Computed values

Task: estimate the HSE06 ΔSCF on r²SCAN geometries result for a Zn atom (neighbours O at 1.98, 2.00 and 2.01 Å; H at 1.65 Å; nearest metal Zn at 2.66 Å; 1.65 Å from the defect) at an O vacancy holding one H (charge +1; as H on metal; the missing O was bonded to 1 Ga and 3 Zn; nearest metals Zn at 1.8 Å, Zn at 1.9 Å, Zn at 2.6 Å, Ga at 3.0 Å and In at 3.4 Å) in glassy InGaZnO₄ (remark: not checked against measurements; a learned potential made the glass; without the cell's charged background, about 0.2 eV higher per unit of positive charge).
Answer: Zn 2p core-level binding energy shift relative to the Zn average in the defect-free film 0.42 eV

Task: estimate the PBEsol ΔSCF on r²SCAN geometries result for Sb incorporated on the Zn sublattice in zinc monoxide (charge +3, atom: Zn with 3 O at 1.90 Å, 5.4 Å from the defect) (remark: such values missed their lab check, which had only other elements).
Answer: Zn 2p XPS chemical shift relative to the defect-free host 1.57 eV

Q: What does r²SCAN ΔSCF give for a Zn atom (neighbours O at 1.96, 1.99 and 2.08 Å; H at 1.61 Å; nearest metal Zn at 2.89 Å; 1.61 Å from the defect) at an O vacancy holding one H (charge -1; as H on metal; the missing O was bonded to 1 In and 2 Zn; nearest metals Zn at 1.9 Å, Zn at 2.2 Å, In at 2.4 Å, In at 2.8 Å and Zn at 3.1 Å) in In-Ga-Zn oxide (amorphous, 2:1:3 metal atomic ratio) (remark: not checked against measurements; a learned potential made the glass; it may ionize in a larger cell; metals trap two of the electrons, and in HSE06 such forms are almost never as stable as charge +1; without the cell's charged background, about 0.2 eV higher per unit of positive charge)?
A: The Zn 2p core-level binding energy shift relative to the Zn average in the defect-free film is 0.32 eV.

Q: What does r²SCAN ΔSCF give for the metal atom (of those within 4 Å) whose 1s level changes most at interstitial H (charge +1) in In-Ga-Zn oxide (amorphous, 3:1:2 metal atomic ratio) (remark: not checked against measurements; a learned potential made the glass; without the cell's charged background, about 0.2 eV higher per unit of positive charge; some sites include a lasting rearrangement of the glass)?
A: The mean Zn 2p core-level binding-energy shift over 6 Zn sites (relative to the Zn mean in the defect-free film) is 0.17 eV, the Zn 2p XPS binding-energy shift from the element's average in the defect-free film (lowest of 6 sites occupied by Zn) is -0.49 eV and the ΔBE(Zn 2p) relative to the Zn mean in the defect-free film (max of 6 Zn sites) is 0.48 eV.